With DFT (PBEsol), we obtain for a tetragonal VW8(100) slab (space group I4/mmm) (14.1 Å slab) a WF of 4.33 eV.

Calculations on cubic LiScPdSn (space group F-43m) with DFT (PBEsol) yield a formation energy per atom of -0.85 eV per atom.